Computed values

The reaction Ru(C5H5)* + H2 → RuH* + CpH on AlN(0001), with NH2 on three in four of the top Al atoms and NH3 on the rest, carrying the product of N-H* + RuCp2 → N-Ru(C5H5)* + CpH (1.00 nm² supercell, gas pressure 10 Pa) was studied in transition-state theory on r2SCAN+rVV10 (remark: not checked against measurements; a structure isn't fully relaxed; the polar slab has an unscreened field; the reference surface relaxed to a lower form), where its Arrhenius activation energy of desorption of the gaseous product (250 °C) equals 2.27 eV, its log10 of the prefactor of desorption of the gaseous product in s⁻¹ (250 °C) equals 18.0 and its log10 of the rate constant of desorption of the gaseous product in s⁻¹ (250 °C) equals -3.8.
The reaction O-H* + SiMe2(C2H4CF3)(NMe2) → O-SiMe2(C2H4CF3)* + HNMe2 (SiMe2(C2H4CF3)(NMe2) = (dimethylamino)dimethyl(3,3,3-trifluoropropyl)silane) on a-Al₂O₃ with an OH site density of 7.2 sites/nm² (1.11 nm² supercell, gas pressure 10 Pa) was studied in transition-state theory on HSE06-D3(BJ)//r2SCAN+rVV10 (remark: not checked against measurements; one patch of a glass that a learned potential made; the slab has a lower form), where its Arrhenius activation energy of desorption of the gaseous product (250 °C) equals 0.72 eV and its log10 of the rate constant of desorption of the gaseous product in s⁻¹ (250 °C) equals 10.2.